Calculated properties

When the reaction TaCl5 → TaCl4* + Cl* (dissociative adsorption) on unpassivated Co(0001) surface (0.84 nm² slab cell) is calculated with transition-state theory on rev-vdW-DF2//r²SCAN+rVV10 (remark: r2SCAN+rVV10 missed its lab check on barriers), the log10 of the rate constant of crossing the barrier in s⁻¹ (from the adsorbed state, 100 °C) is 11.2, the log10 of the rate constant of crossing the barrier in s⁻¹ (from the adsorbed state, 200 °C) is 11.5, the log10 of the rate constant of crossing the barrier in s⁻¹ (from the adsorbed state, 300 °C) is 11.7 and the log10 of the rate constant of crossing the barrier in s⁻¹ (from the adsorbed state, 400 °C) is 11.8.
We ran r2SCAN on a regular Si-Si bond near the SiO₂/Si(001) interface with an O atom added (at a depth of 0.2 Å in amorphous SiO₂ from interface 2) (remark: one site in one model; one charge is only metastable; the same calculation in HSE06 missed its lab check) and found that its transition level above valence band of Si (0/-2) is 2.38 eV.
When ZnO (space group P6₃mc) (wurtzite, [0001] tension at a fixed hydrostatic pressure of 8 GPa, other stress components relaxed, stress and strain relative to the hydrostatic state) is calculated with r2SCAN, the volume change (at 15% tensile strain) is 3.9 %, the volume change (at 17.5% tensile strain) is 5.0 %, the volume change (at 20% tensile strain) is 6.6 %, the volume change (at 22.5% tensile strain) is 9.0 %, the volume change (at 23.8% tensile strain) is 10.8 % and the volume change (at 25% tensile strain) is 15.6 %.
When a wurtzite AlN(0001) capacitor with short-circuited W(110) electrodes (8 cation planes thick, bcc W strained to fit the film, abrupt single-domain model, polarized from bottom to top, with one N vacancy in the layer of cation plane 2 from the bottom, one per 42 Å², neutral cell, planes counted from the interface that the polarization points away from) is calculated with r²SCAN+rVV10 (remark: not checked against measurements), the mean cation Bader charge in cation plane 7 is 2.39 e and the mean cation Bader charge in cation plane 8 is 2.19 e.
We ran r2SCAN on a Ga atom (neighbours O at 1.82, 1.83, 1.87 and 1.88 Å; nearest metal Ga at 2.99 Å; 4.13 Å from the defect) at an O vacancy with one H 3.0 Å away (charge 0; as H on metal; the missing O was bonded to 3 Ga; the metals nearest to the vacant site are Ga at 1.2 Å, Ga at 1.8 Å, Ga at 2.5 Å, Ga at 3.1 Å and Ga at 3.2 Å) in amorphous Ga₂O₃ (a-Ga₂O₃) (remark: a learned potential made the glass; this form is never the stable one in HSE06) and found that its net s spin on the atom (in its PAW sphere) is 0.002 electrons, its net p spin on the atom (in its PAW sphere) is 0.002 electrons and its net d spin on the atom (in its PAW sphere) is 0.001 electrons.
When a pair made of a substitutional Al impurity at the Zr site and a substitutional Y impurity at the Zr site (Al(Zr)–Y(Zr)) in ordered Hf₀.₅Zr₀.₅O₂ (space group Pc) (polar orthorhombic phase, Hf and Zr in alternate (001) planes, charge -1, spin 1/2, about C1 symmetry, nucleus: O with 1 Al at 1.91 Å, 1 Hf at 2.30 Å and 1 Y at 2.58 Å, with the most spin) is calculated with PBEsol on HSE06 geometries (remark: this charge is never the stable one), the isotropic ¹⁷O hyperfine coupling a is -29.8 MHz, the axial ¹⁷O hyperfine coupling b (A∥ = a + 2b) is -88.2 MHz, the quadrupole coupling eQVzz/h of ¹⁷O is -8.72 MHz and the net spin on the atom (in its Voronoi cell) is 0.587 electrons.
When Pca2₁ Hf₀.₅Zr₀.₅O₂ with Mg on 3.12% and Ta on 6.25% of the cation sites (fully relaxed, single Zr₁₅Hf₁₄Ta₂MgO₆₄ SQS) is calculated with PBEsol (remark: not checked against measurements), the Hill bulk modulus is 208 GPa and the Hill shear modulus is 106 GPa.
When a substitutional Pd impurity at the W site (Pd(W)) in WO₃ (space group P2₁/c) is calculated with r2SCAN (remark: the spin is unsure), the local moment on the Pd atom (charge -3, in its PAW sphere) is 0.62 μB.